When LiCoCl$_{3}$ [R3c] is calculated with r2SCAN, the net moment is 0.0 μB/atom.
When RbCaPt$_{4}$ [Cmmm] is calculated with r2SCAN, the net moment is 0.0 μB/atom.